We ran MN12-SX on monoclinic Ag$_{4}$Y$_{4}$Se$_{3}$STe$_{4}$ (No. 6) (sheared by +1.8% between the [001] and [010] axes) and found that its calculated band gap is 2.32 eV.